First-principles data

We ran DD-PBE0 on HSE06 geometries on the N_O-Sr_Hf associate in HZO [Pc] (polar orthorhombic phase, Hf and Zr in alternate (001) planes, charge 0, spin 1/2, on the O site with 2 Hf and 1 Zr at a mean 2.11 Å, about C1 symmetry, nucleus: Sr with 7 O at 2.34 to 2.93 Å and 1 N at 2.70 Å, part of the defect, 2.7 Å from the atom with the most spin) and found that its ⁸⁷Sr QCC (eQV_zz/h) is 81.5 MHz and its net spin within the atom's Voronoi cell is 0.002 electrons.